[r2SCAN+D3(BJ)] trigonal ordered In₀.₂₅Ga₀.₇₅Se (space group #156), point defect P_Se (site 4 of 4), 1 of 16 replaced (remark: doubtful: the moment doesn't fit the electron count, so bands are partly filled on this k-mesh): net spin moment of the cell = 0.556 μB, largest spin moment on one atom = 0.071 μB
[PET-OMAD-S (machine-learned potential)] trigonal Ca₃Ag₃P₂Bi (space group #143), point defect Ge_P (next to 3 Ag and 6 Ca), 1 of 6 replaced: substitution energy = 1.03 eV
[PBE] rhombohedral ordered In₀.₂Ga₀.₈P₀.₆As₀.₄ (space group #160), (112̄0) face, film 4.0 angstroms in thickness: calculated band gap = 1.77 eV
[HSE06@PBE] rhombohedral rubidium oxide (space group #166), (101̄1) face, film 14.6 angstroms in thickness (remark: doubtful: the step to a band edge, which was taken from another method's bands, may not hold here): calculated band gap = 1.57 eV
[r²SCAN] orthorhombic YAlPAs (space group #25), point defect S_P, 1 of 8 replaced: lattice constant a = 4.095 Å, lattice constant b = 4.157 Å, lattice constant c = 6.256 Å, mean distance from the doped site to its 4 nearest neighbours = 2.611 Å, change in volume per atom = -0.446 %
[PBE] rhombohedral ordered Mg₀.₅Zn₀.₅SiO₃ (space group #146), vanadium substitutional on Si (site 1 of 2), dopant: V, 25%: net spin moment of the cell = 1 μB, largest spin moment on one atom = 1.065 μB
[PBEsol] trigonal ordered Mg₀.₅Zn₀.₅S₀.₅Se₀.₅ (space group #156), point defect Cl_Se, 1 of 9 replaced: substitution energy = 1.16 eV
[PET-OMat-S+D3(BJ) (machine-learned potential)] TaNbSb2 (space group Imm2): volume = 20.8 Å³/atom
[HSE06] monoclinic yttrium niobate (space group #13), (001) face, film 13.1 angstroms in thickness: electron affinity = 3.34 eV
[PBE] cubic HgLi₃ (space group #225), (110) face, film 6.9 angstroms in thickness: work function = 3.43 eV
[r²SCAN] rutile tin dioxide (space group #136): lattice constant a = 4.766 Å, lattice constant c = 3.208 Å, density = 6.869 g/cm³, mean distance to the nearest neighbour = 2.062 Å, shortest distance between two atoms = 2.062 Å; vs measured: a = 4.72, c = 3.16 Å (rutile type), density = 6.95 g/cm³ (cassiterite, single crystal)
[LDA] monoclinic Ge₂BiSbS₅ (space group #8) (remark: doubtful: the cell and its end members may not have kept one structure): energy of mixing from Ge2Sb2S5 and Ge2Bi2S5 in the Cm structure = 1.405 meV/atom